Calculated properties

Formula & Space group & System & Method & Principal component of A(¹⁴N) with the smallest absolute value [MHz] & Intermediate-magnitude principal value of the ¹⁴N hyperfine tensor [MHz] & Largest-magnitude principal value of the ¹⁴N hyperfine tensor [MHz] & Core-polarization contribution to the ¹⁴N isotropic hyperfine coupling constant [MHz] \\
\hline
AlN (aluminum nitride) & - & Al-site Mg next to Al-site Be, charge -1, spin 1/2, about Cs symmetry, nucleus: N with 1 Be at 1.83 Å, 2 Al at 1.90 Å and 1 Mg at 2.20 Å, with the most spin & HSE06 hybrid DFT & -12.2 & -12.4 & 83.2 & -31.6 \\
h-BN & P63/mmc & B on N's site next to Si on B's site, at the measured lattice, charge 0, spin 1/2, about Cs symmetry, nucleus: N with 3 B at 1.43 to 1.46 Å, 2.54 Å from the atom with the most spin, mean of 2 alike & HSE06 hybrid DFT & 0.33 & 0.63 & 4.47 & -1.21 \\
GaN (gallium nitride) & - & native N interstitial next to Ga-site Si, charge +1, spin 1/2, about Cs symmetry, nucleus: N with 4 Ga at 1.92 to 1.95 Å, 2.85 Å from the atom with the most spin, mean of 2 alike & HSE06 hybrid DFT & 3.16 & 3.19 & 6.86 & -1.04 \\